First-principles data

Q: What does binary-encounter-Bethe (BEB) theory on G0W0 levels//ωB97X-D3(BJ) give for gaseous TiCl3(OSiH3) (name: trichloro(siloxo)titanium) (remark: not checked against measurements)?
A: The electron-impact total ionization cross section (TICS) at 12 eV is 0.0789 Å², the electron-impact total ionization cross section (TICS) at 15 eV is 2.30 Å², the electron-impact total ionization cross section (TICS) at 20 eV is 7.01 Å², the electron-impact total ionization cross section (TICS) at 30 eV is 13.2 Å², the electron-impact total ionization cross section (TICS) at 50 eV is 18.1 Å² and the electron-impact total ionization cross section (TICS) at 70 eV is 19.0 Å².

Q: What does binary-encounter-Bethe (BEB) theory on G0W0 levels//ωB97X-D3(BJ) give for gaseous As(O)H2 (name: dihydridooxoarsenic) (remark: not checked against measurements)?
A: The electron-impact total ionization cross section (TICS) at 12 eV is 0.212 Å², the electron-impact total ionization cross section (TICS) at 15 eV is 0.896 Å², the electron-impact total ionization cross section (TICS) at 20 eV is 2.31 Å², the electron-impact total ionization cross section (TICS) at 30 eV is 4.28 Å², the electron-impact total ionization cross section (TICS) at 50 eV is 5.85 Å² and the electron-impact total ionization cross section (TICS) at 70 eV is 6.17 Å².

Task: estimate the binary-encounter-Bethe (BEB) theory on G0W0 levels//ωB97X-D3(BJ) result for gaseous Al(OiPr)3 (name: triisopropoxoaluminium) (remark: not checked against measurements).
Answer: electron-impact total ionization cross section (TICS) at 12 eV 0.737 Å², electron-impact total ionization cross section (TICS) at 15 eV 3.65 Å², electron-impact total ionization cross section (TICS) at 20 eV 11.2 Å², electron-impact total ionization cross section (TICS) at 30 eV 22.4 Å², electron-impact total ionization cross section (TICS) at 50 eV 31.9 Å² and electron-impact total ionization cross section (TICS) at 70 eV 34.1 Å²

Q: What does binary-encounter-Bethe (BEB) theory on Hartree-Fock orbitals with an ωB97M-V threshold give for gaseous SiHMe(OEt)2 (name: diethoxy(methyl)silane (DEMS)) (remark: not checked against measurements)?
A: The electron-impact total ionization cross section (TICS) at 12 eV is 0.200 Å².

Task: estimate the binary-encounter-Bethe (BEB) theory on Hartree-Fock orbitals with an ωB97M-V threshold result for gaseous CrO2Me2 (name: dimethyldioxochromium) (remark: not checked against measurements; its ionization threshold is unsure).
Answer: electron-impact total ionization cross section (TICS) at 12 eV 0.0613 Å² and electron-impact total ionization cross section (TICS) at 15 eV 0.620 Å²

Task: estimate the binary-encounter-Bethe (BEB) theory on G0W0 levels//ωB97X-D3(BJ) result for gaseous (SiMe2OMe)2O (name: 1,3-dimethoxytetramethyldisiloxane) (remark: not checked against measurements).
Answer: electron-impact total ionization cross section (TICS) at 12 eV 0.534 Å², electron-impact total ionization cross section (TICS) at 15 eV 2.97 Å², electron-impact total ionization cross section (TICS) at 20 eV 9.65 Å², electron-impact total ionization cross section (TICS) at 30 eV 19.5 Å², electron-impact total ionization cross section (TICS) at 50 eV 27.8 Å² and electron-impact total ionization cross section (TICS) at 70 eV 29.7 Å²

Task: estimate the binary-encounter-Bethe (BEB) theory on G0W0 levels//ωB97X-D3(BJ) result for gaseous Si(GeH3)Cl3 (name: trichloro(germyl)silane) (remark: not checked against measurements).
Answer: electron-impact total ionization cross section (TICS) at 12 eV 0.197 Å², electron-impact total ionization cross section (TICS) at 15 eV 2.37 Å², electron-impact total ionization cross section (TICS) at 20 eV 6.92 Å², electron-impact total ionization cross section (TICS) at 30 eV 12.9 Å², electron-impact total ionization cross section (TICS) at 50 eV 17.1 Å² and electron-impact total ionization cross section (TICS) at 70 eV 17.6 Å²

Task: estimate the binary-encounter-Bethe (BEB) theory on G0W0 levels//ωB97X-D3(BJ) result for gaseous TaCl4(NMe2) (name: tetrachloro(dimethylamido)tantalum) (remark: not checked against measurements).
Answer: electron-impact total ionization cross section (TICS) at 12 eV 0.653 Å², electron-impact total ionization cross section (TICS) at 15 eV 3.90 Å², electron-impact total ionization cross section (TICS) at 20 eV 10.3 Å², electron-impact total ionization cross section (TICS) at 30 eV 18.8 Å², electron-impact total ionization cross section (TICS) at 50 eV 25.4 Å² and electron-impact total ionization cross section (TICS) at 70 eV 26.5 Å²